r²SCAN+rVV10 run on pristine monoclinic HfO2(001), surface Hf atom (bonded to 4 O, and to O of the adsorbate; 0.7 Å below the adsorbate-free surface's top heavy atom) beside intact adsorbed AlMe2(OiPr), areal coverage of 0.95 per square nanometer (remark: the surface is metastable, as it has a lower form; at best metastable, as a reacted form is lower; a bond of the surface opens) finished: shortest Hf–O bond length = 1.91 Å, longest Hf–O bond = 2.24 Å, distance from surface Hf to the bonded O atom of the adsorbate = 2.08 Å